Calculated properties

[r2SCAN-D4/SMD//B3LYP-D4] the aqueous cleavage of the Si-O bond of Si(NH2)2(OH)-OSiH3 (a cluster model of silicon oxynitride) by water, 3 further explicit waters, in pure water, associative path (remark: this method missed its lab check; the change with temperature is unreliable; probably overstates the barrier, as another protonated group would leave first): log10 of the Eyring rate per bond in s⁻¹ (80 °C, in pure water) = 2.9, log10 of the Eyring rate per bond in s⁻¹ (160 °C, in pure water) = 4.4
[r2SCAN+rVV10] Ru(0001) with 1.0 F per nm² on its terrace, etch step *RuO3 + *F → RuO3F(g) (the Ru is an adatom, and takes F from the terrace), 1.01 nm² cell (remark: not checked against measurements; a structure isn't fully relaxed; other bonds change too; the open-shell product is less sure): desorption energy of the gaseous product = 5.79 eV, desorption energy of the gaseous product (from its lowest adsorbed form found) = 5.73 eV
[RPBE] a regular Hf-O bond near the interface of amorphous HfO2 on amorphous InGa3Zn2O8, 3.0 Å into the amorphous HfO2 from interface 1, total charge 0, reaction: Hf-O + H2O → Hf-OH + H-O (remark: one path at one site in one model; a route with other bond changes is lower; may include a change elsewhere in the stack; the products have a lower arrangement; not checked against measurements): reverse barrier = 0.93 eV
[rev-vdW-DF2] reaction Mo(cyclo[C(CHCH3)CHCHCHCHCH])(PhEt)* → Mo(PhEt)* + cyclo[C(CHCH3)CHCHCHCHCH]* on Mo(321), PhEt: ethylbenzene (remark: this method puts whole depositions too far uphill; close to its periodic image, so may depend on the cell's size): reaction energy (each species adsorbed separately) = -0.65 eV
[r2SCAN+rVV10] α-cristobalite SiO2(101) with 4.9 single silanols per nm², C atom (in C4H12N, which has no bond to the surface; bonded to 3 H and C; one of 2 alike) of reacted HNEt2 (turned into C4H12N (with H from the slab, with no bond to the surface)), coverage 0.61 per nm² (remark: other products may be lower): bond length C-H = 1.09 Å, bond length C-C = 1.51 Å, height above the adsorbate-free surface's top heavy atom = 1.7 Å
[ωB97X-D3(BJ)] product complex of the gas-phase silylation RhCp(CO)2 + SiH4 → Rh(SiH3)(CO)2 + CpH, S = 0: H-C distance (bond that the reaction forms) = 1.10 Å, H-C Mayer bond order (bond that the reaction forms) = 0.96
[RPA@PBEsol//r2SCAN+rVV10] OH on clean TiN(100), molecular adsorption, coverage 0.86 nm⁻² (remark: not checked against measurements): adsorption energy (negative if bound) = -3.58 eV
[r²SCAN] bulk diffusion of Ge in fcc Au (remark: this method missed its lab check): activation energy including any defect formation = 0.65 eV